With r²SCAN, we obtain for GaTi₅Sb₃ [P6₃/mcm] an average Bader volume of Ti of 11.8 Å3, an average Bader volume of Ga of 18.8 Å3 and an average Bader volume of Sb of 27.5 Å3.